DFT results

DFT (PBEsol) gives the P21/c monoclinic phase of HfO2 with Gd dopants at 6.25% of cation sites and charge-neutralizing O vacancies at 1.56% of sites (clamped to the polar phase's (001) plane at -2% biaxial strain, in its own lowest orientation, one quasi-random Hf30Gd2O63 cell) (remark: not checked against measurements) an energy relative to the polar o-phase (Pca2_1) film of -29.4 meV per formula unit.

r²SCAN+rVV10 predicts that tetragonal (P42/nmc) HfO2 with Ti on 12.5% of the cation sites (clamped to the polar phase's (001) plane at 0% biaxial strain, in its own lowest orientation, one quasi-random Hf28Ti4O64 cell) (remark: this method missed its lab check; the tetragonal cell is distorted, and is tetragonal only on average) has an energy relative to the polar o-phase (Pca2_1) film of 40.9 meV per formula unit.

r²SCAN+rVV10 predicts that polar Pca2₁ Hf0.5Zr0.5O2 containing Ca on 6.25% of cation sites together with compensating O-site vacancies on 3.12% of O sites (clamped to the polar phase's (111) plane at 0% biaxial strain, in its own lowest orientation, one quasi-random Hf15Zr15Ca2O62 cell) (remark: not checked against measurements) has an energy relative to the polar o-phase (Pca2_1) film of 0.0 meV per formula unit.

r²SCAN+rVV10 gives Sr:Hf0.5Zr0.5O2 in the antipolar Pbca phase, 3.12 cation% Sr, with compensating V_O on 1.56% of O sites (clamped to the polar phase's (001) plane at -1% biaxial strain, in its own lowest orientation, one quasi-random Zr16Hf15SrO63 cell) (remark: not checked against measurements) an energy relative to the polar o-phase (Pca2_1) film of -21.1 meV per formula unit.

r2SCAN meta-GGA gives monoclinic (P21/c) HfO2 with Al on 12.5% of the cation sites and compensating vacancies on 3.12% of the O sites (clamped to the polar phase's (001) plane at -2% biaxial strain, in its own lowest orientation, one quasi-random Hf28Al4O62 cell) (remark: not checked against measurements; a more distorted form of the stress-free polar phase is lower) an energy relative to the polar o-phase (Pca2_1) film of -73.7 meV per formula unit.

r2SCAN meta-GGA gives nitrogen-substituted Hf0.5Zr0.5O2 in the antipolar orthorhombic Pbca structure (3.12% of anion sites substituted, compensating vacancies on 1.56% of oxygen sites) (clamped to the polar phase's (111) plane at 0% biaxial strain, in its own lowest orientation, one quasi-random Hf16Zr16O61N2 cell) (remark: not checked against measurements) an energy relative to the polar o-phase (Pca2_1) film of -8.8 meV per formula unit.

HSE06 on r²SCAN+rVV10 geometries gives charge-compensated Sc-doped HfO2, space group Pbcn (No. 60), 6.25% cation-site doping, 1.56% of O sites vacant (clamped to the polar phase's (111) plane at +3% biaxial strain, in its own lowest orientation, one quasi-random Hf30Sc2O63 cell) (remark: not checked against measurements) an energy relative to the polar o-phase (Pca2_1) film of 1.8 meV per formula unit.

HSE06 on r²SCAN+rVV10 geometries gives antipolar orthorhombic (Pbca) Hf0.5Zr0.5O2 (clamped to the polar phase's (101) plane at -2% biaxial strain, in its own lowest orientation, one quasi-random Hf16Zr16O64 cell) (remark: not checked against measurements) an energy relative to the polar o-phase (Pca2_1) film of -20.8 meV per formula unit.

HSE06 on r²SCAN+rVV10 geometries gives polar Pca2₁ HfO2 containing Nd on 6.25% of cation sites together with compensating O-site vacancies on 1.56% of O sites (clamped to the polar phase's (001) plane at -2% biaxial strain, in its own lowest orientation, one quasi-random Hf30Nd2O63 cell) (remark: not checked against measurements) an energy relative to the polar o-phase (Pca2_1) film of -33.5 meV per formula unit.

DFT (PBEsol) gives the P21/c monoclinic phase of ZrO2 with Ga dopants at 6.25% of cation sites and charge-neutralizing O vacancies at 1.56% of sites (clamped to the polar phase's (111) plane at +2% biaxial strain, in its own lowest orientation, one quasi-random Zr30Ga2O63 cell) (remark: not checked against measurements) an energy relative to the polar o-phase (Pca2_1) film of -1.3 meV per formula unit.

r2SCAN meta-GGA predicts that the P21/c monoclinic phase of ZrO2 with In dopants at 6.25% of cation sites and charge-neutralizing O vacancies at 1.56% of sites (clamped to the polar phase's (111) plane at +2% biaxial strain, in its own lowest orientation, one quasi-random Zr30In2O63 cell) (remark: not checked against measurements) has an energy relative to the polar o-phase (Pca2_1) film of -12.0 meV per formula unit.

r2SCAN meta-GGA predicts that Ce-doped t-HfO2 (P42/nmc, 12.5% Ce on cation sites) (clamped to the polar phase's (111) plane at -2% biaxial strain, in its own lowest orientation, one quasi-random Hf28Ce4O64 cell) (remark: the same calculation in r2SCAN+rVV10 missed its lab check; the tetragonal cell is distorted, and is tetragonal only on average) has an energy relative to the polar o-phase (Pca2_1) film of 23.2 meV per formula unit.

DFT (PBEsol) predicts that tetragonal (P42/nmc) HfO2 with Sn on 6.25% of the cation sites (clamped to the polar phase's (111) plane at -2% biaxial strain, in its own lowest orientation, one quasi-random Hf30Sn2O64 cell) (remark: the same calculation in r2SCAN+rVV10 missed its lab check; the tetragonal cell is distorted, and is tetragonal only on average) has an energy relative to the polar o-phase (Pca2_1) film of 21.6 meV per formula unit.

r2SCAN meta-GGA predicts that the tetragonal P42/nmc phase of ZrO2 with 1.56% of the O sublattice left vacant without charge compensation (clamped to the polar phase's (001) plane at 0% biaxial strain, in its own lowest orientation, Zr32O63 cell) (remark: the same calculation in r2SCAN+rVV10 missed its lab check) has an energy relative to the polar o-phase (Pca2_1) film of 32.1 meV per formula unit.

r2SCAN meta-GGA gives cerium-doped ZrO2 in the polar Pca2_1 phase, Ce on 12.5% of cation sites (clamped to the polar phase's (001) plane at +2% biaxial strain, in its own lowest orientation, one quasi-random Zr28Ce4O64 cell) (remark: not checked against measurements) an energy relative to the polar o-phase (Pca2_1) film of -12.0 meV per formula unit.

HSE06 on r²SCAN+rVV10 geometries predicts that monoclinic (P21/c) Hf0.5Zr0.5O2 with Ti on 12.5% of the cation sites (clamped to the polar phase's (111) plane at +2% biaxial strain, in its own lowest orientation, one quasi-random Hf14Zr14Ti4O64 cell) (remark: not checked against measurements) has an energy relative to the polar o-phase (Pca2_1) film of -0.8 meV per formula unit.

DFT (PBEsol) predicts that Al:Hf0.5Zr0.5O2 in the antipolar Pbca phase, 12.5 cation% Al, with compensating V_O on 3.12% of O sites (clamped to the polar phase's (111) plane at 0% biaxial strain, in its own lowest orientation, one quasi-random Hf14Zr14Al4O62 cell) (remark: not checked against measurements; the polar phase is strongly distorted; a more distorted form of the stress-free polar phase is lower) has an energy relative to the polar o-phase (Pca2_1) film of -0.3 meV per formula unit.

DFT-LDA gives polar orthorhombic (Pca21) Hf0.5Zr0.5O2 with La on 6.25% of the cation sites and Ta on 6.25% of the cation sites (clamped to the polar phase's (001) plane at -2% biaxial strain, in its own lowest orientation, one quasi-random Hf14Zr14La2Ta2O64 cell) (remark: not checked against measurements) an energy relative to the polar o-phase (Pca2_1) film of -23.0 meV per formula unit.

r²SCAN+rVV10 gives polar orthorhombic (Pca21) Hf0.5Zr0.5O2 with Sn on 6.25% of the cation sites (clamped to the polar phase's (001) plane at +2% biaxial strain, in its own lowest orientation, one quasi-random Hf15Zr15Sn2O64 cell) (remark: not checked against measurements) an energy relative to the polar o-phase (Pca2_1) film of -13.3 meV per formula unit.

HSE06 on r²SCAN+rVV10 geometries gives polar Pca2₁ Hf0.5Zr0.5O2 containing Er on 6.25% of cation sites together with compensating O-site vacancies on 1.56% of O sites (clamped to the polar phase's (001) plane at -2% biaxial strain, in its own lowest orientation, one quasi-random Hf15Zr15Er2O63 cell) (remark: not checked against measurements) an energy relative to the polar o-phase (Pca2_1) film of -28.3 meV per formula unit.

HSE06 on r²SCAN+rVV10 geometries predicts that tetragonal (P42/nmc) ZrO2:Y with Y at a cation-site fraction of 12.5% and compensating V_O at an O-site fraction of 3.12% (clamped to the polar phase's (111) plane at 0% biaxial strain, in its own lowest orientation, one quasi-random Zr28Y4O62 cell) (remark: the same calculation in r2SCAN+rVV10 missed its lab check; a more distorted form of the stress-free polar phase is lower) has an energy relative to the polar o-phase (Pca2_1) film of -37.4 meV per formula unit.

DFT-LDA predicts that tetragonal (P42/nmc) HfO2 with Y on 6.25% of the cation sites and compensating vacancies on 1.56% of the O sites (clamped to the polar phase's (111) plane at +1% biaxial strain, in its own lowest orientation, one quasi-random Hf30Y2O63 cell) (remark: the same calculation in r2SCAN+rVV10 missed its lab check; the tetragonal cell is distorted, and is tetragonal only on average) has an energy relative to the polar o-phase (Pca2_1) film of 22.6 meV per formula unit.

DFT (PBEsol) gives antipolar orthorhombic (Pbca) Hf0.5Zr0.5O2 with La on 12.5% of the cation sites and compensating vacancies on 3.12% of the O sites (clamped to the polar phase's (111) plane at +2% biaxial strain, in its own lowest orientation, one quasi-random Hf14Zr14La4O62 cell) (remark: not checked against measurements; the polar phase is strongly distorted) an energy relative to the polar o-phase (Pca2_1) film of 0.5 meV per formula unit.

HSE06 on r²SCAN+rVV10 geometries predicts that Be:HfO2 in the antipolar Pbca phase, 3.12 cation% Be, with compensating V_O on 1.56% of O sites (clamped to the polar phase's (001) plane at +2% biaxial strain, in its own lowest orientation, one quasi-random Hf31BeO63 cell) (remark: not checked against measurements) has an energy relative to the polar o-phase (Pca2_1) film of 5.1 meV per formula unit.